DFT results

Crystal, Space group, Functional, Electronic mean free path ℓ at T = 300 K calculated with r²SCAN [nm]
Al₆TiW, P4/mmm, "phonons alone in r²SCAN, at 300 K", 11.9
BeLi₂Si, P6₃/mmc, "phonons alone in r²SCAN, at 300 K", 21.5
SeSiZr, P4/nmm, "phonons alone in r²SCAN, at 300 K", 39.5
Be2ZnP2, P-3m1, "phonons alone in r²SCAN, at 300 K", 8.1
tetragonal C₂La, I4/mmm, "phonons alone in r²SCAN, at 300 K", 8.4
Ge₄MoNb, P4/mmm, "phonons alone in r²SCAN, at 300 K", 10.4
Ti2Si, I4/mcm, "phonons alone in r²SCAN, at 300 K", 9.0
TeTh, Pm3̄m, "phonons alone in r²SCAN, at 300 K", 25.9
Al₂Ra₃Si₂, Immm, "phonons alone in r²SCAN, at 300 K", 4.6
Ni₂Si₂Zr, I4/mmm, "phonons alone in r²SCAN, at 300 K", 8.5
AuSnTh, P3m1, "phonons alone in r²SCAN, at 300 K", 5.1
KBaAu2Sb2, P-3m1, "phonons alone in r²SCAN, at 300 K", 18.2
Ge₂IrSr, Cmcm, "phonons alone in r²SCAN, at 300 K", 4.5
SrMg2Pd2, I4/mmm, "phonons alone in r²SCAN, at 300 K", 24.7
Hf2SnN MAX phase, P63/mmc, "phonons alone in r²SCAN, at 300 K", 6.9
BaLiSn₃, I4mm, "phonons alone in r²SCAN, at 300 K", 7.3
Al₂OsTc, P4/nmm, "phonons alone in r²SCAN, at 300 K", 7.4
CaF2-type CoSi₂, -, "phonons alone in r²SCAN, at 300 K", 11.0
H₂LaSi₂Y, Amm2, "phonons alone in r²SCAN, at 300 K", 15.4
PbTeTh, P4/nmm, "phonons alone in r²SCAN, at 300 K", 19.1
B₂Co₂Y, I4/mmm, "phonons alone in r²SCAN, at 300 K", 12.3
antiperovskite InNSc₃, Pm3̄m, "phonons alone in r²SCAN, at 300 K", 9.8
B1 HfN, -, "phonons alone in r²SCAN, at 300 K", 4.4
BeGa₂SiSr₂, P6̄m2, "phonons alone in r²SCAN, at 300 K", 9.2
B2 OsTi, Pm3̄m, "phonons alone in r²SCAN, at 300 K", 61.3
NbTc, Pm3̄m, "phonons alone in r²SCAN, at 300 K", 36.0
CoNiSnSb, P3m1, "phonons alone in r²SCAN, at 300 K", 10.5
AuNiSn₂, P3̄m1, "phonons alone in r²SCAN, at 300 K", 11.4
Ba2RhH6, Fm-3m, "phonons alone in r²SCAN, at 300 K", 18.7
AlNiScZn, F4̄3m, "phonons alone in r²SCAN, at 300 K", 6.4
Ti4GeSiN2, P-6m2, "phonons alone in r²SCAN, at 300 K", 6.9
LaCoSiH, P4/nmm, "phonons alone in r²SCAN, at 300 K", 5.6